Q: What does HSE06-D3(BJ)//r2SCAN+rVV10 give for the etch step (*NH)3SiF + HF(g) + HF(g) → (*NH)2SiF2 + *NH2 + HF(g) (HF breaking the Si-N back bond, with a second HF as the proton's relay; NH in place of three of the site's O neighbours) on hydroxylated (101) surface of α-cristobalite SiO2 with 4.9 single silanol groups nm⁻² (1.63 nm² cell) (remark: not checked against measurements; a proton is already shared or passed in the adsorbed state)?
A: The co-adsorption energy of both molecules before reaction (negative if bound) is -1.03 eV.

Task: estimate the HSE06 ΔSCF on r2SCAN+rVV10 geometries result for an N atom (bonded to 2 H and N, and to Hf of the surface; donating an H bond to F; one of 2 alike) of intact adsorbed N2H4 on fluorinated monoclinic HfO2(-111) with a surface F density of 18.3 × 10¹⁴ cm⁻² (coverage 0.76 per nm²) (remark: not checked against measurements; the surface is metastable, as it has a lower form; a bond of the surface opens).
Answer: core-level N 1s binding-energy shift (relative to N bonded to 2 H and N in gaseous N2H4) 1.94 eV

Q: What does PBEsol on r2SCAN geometries give for Cr diffusion via vacancies in hexagonal B2Zr in P6/mmm (on Zr's site, paired with a vacancy of Zr)?
A: The magnetic moment of Cr (at the transition state) is 0.66 μB.

Q: What does HSE06 on r2SCAN geometries give for an O atom (bonded to 1 In, 1 Ga and 2 Zn; 3.74 Å from the defect) at interstitial H (charge +1; as a hydroxyl; nearest metals Ga at 2.3 Å, Ga at 2.6 Å, In at 2.7 Å, Zn at 3.0 Å and Ga at 3.2 Å) in amorphous In-Ga-Zn oxide (In:Ga:Zn = 1:4:1) (remark: such values missed their lab check; a learned potential made the glass)?
A: The quadrupole coupling C_Q of ¹⁷O is -2.22 MHz.

Q: What does ωB97M-V/C-PCM//B3LYP-D4 with no outer waters and a literature proton hydration energy give for the couple [WO2Cl(OH)2(H2O)]⁻(aq)/[WOCl(OH)4]²⁻(aq) (remark: the same calculation in ωB97M-V/SMD missed its lab check)?
A: The standard reduction potential vs SHE is -1.26 V.

Task: estimate the r2SCAN result for an O atom (bonded to 4 Zn; 2.80 Å from the defect) at an O vacancy holding one H (charge -1; as H on metal; the missing O was bonded to 1 In and 2 Zn; nearest metals Zn at 1.6 Å, Zn at 1.8 Å, In at 1.8 Å, In at 2.8 Å and Zn at 2.8 Å) in amorphous In-Ga-Zn oxide (In:Ga:Zn = 1:1:4) (remark: not checked against measurements; a learned potential made the glass; metals trap two of the electrons, and in HSE06 such forms are almost never as stable as charge +1; without the cell's charged background, about 0.2 eV higher per unit of positive charge; with the core hole its sign may differ).
Answer: initial-state O 1s binding-energy shift (relative to its element's mean in the defect-free film) -0.23 eV and initial-state O 1s binding-energy shift (relative to the same atom without the defect) -0.10 eV

Task: estimate the LAK on r2SCAN geometries result for an In atom (bonded to 5 O at 2.11 to 2.24 Å) in amorphous In-Ga oxide (In:Ga = 1:2) (defect-free, quenched sample 7) (remark: such values missed their lab check, which had only other elements; a learned potential made the glass).
Answer: quadrupole coupling C_Q of ¹¹⁵In -207 MHz

Q: What does PBEsol on r2SCAN geometries give for an extra Li atom in amorphous TiB2 (relaxed from the largest voids, mean over sites) (remark: the same calculation in r2SCAN missed its lab check; a learned potential made the glass; the glass settled further at some sites; some hops end in hardly any well; single hops understate the barrier to diffusion)?
A: The barrier of the easiest single hop is 1.94 eV and the solution energy at the easiest hop's saddle (against bulk Li) is 1.61 eV.

Task: estimate the HISS result for N on C's site with added H near the interface of nitrided SiO2 on the polar faces of 4H-SiC (1.4 Å into the 4H-SiC from interface 1, the Si face, (0001), of 4H-SiC against nitrided SiO2) (remark: one site in one model; its depth differs with its charge; not checked against measurements).
Answer: passivation reaction energy (negative if exothermic) exchanging atoms with H2 molecules (Fermi level at mid-gap of 4H-SiC) 0.60 eV

Task: estimate the LDA result for anatase TiO2 with 1 Y for Ti and 1 P for Ti in 16 formula units (lowest arrangement found, stress-free, space group Pm, the ideal anatase cell's axes a ≤ b) (remark: not checked against measurements).
Answer: lattice constant a 3.680 Å, lattice constant b 3.814 Å, lattice constant c 9.706 Å, volume per formula unit 34.05 Å³ and largest deviation of a cell angle from 90° 0.1 degrees

Q: What does r2SCAN ΔSCF on HSE06 geometries give for an N atom (bonded to 3 Si at 1.72 to 1.76 Å; 3.4 Å from the defect's centre; 3.9 Å into the amorphous Si4O5N2 from the interface) at an N dangling bond (backed by two Si) with added F (charge 0; 3.7 Å into the amorphous Si4O5N2 from the interface) in a stack of Si4O5N2 film on the Si(001) substrate (remark: atoms' shifts narrowly missed their lab check; one small model of the interface)?
A: The core-level N 1s binding-energy shift (relative to the mean line inside the amorphous Si4O5N2 without the defect) is 0.14 eV.

Q: What does HSE06 on r2SCAN geometries give for an O atom (bonded to 4 Zn; 2.90 Å from the defect) at interstitial H (charge -1; as a hydroxyl; nearest metals Ga at 2.4 Å, Zn at 2.4 Å, Zn at 2.8 Å, Zn at 3.0 Å and Zn at 3.1 Å) in amorphous oxide of Ga and Zn in the atomic ratio 1:5 (remark: such values missed their lab check; a learned potential made the glass; metals trap two of the electrons, and in HSE06 such forms are almost never as stable as charge +1; includes a lasting rearrangement of the glass)?
A: The quadrupole coupling C_Q of ¹⁷O is 2.69 MHz.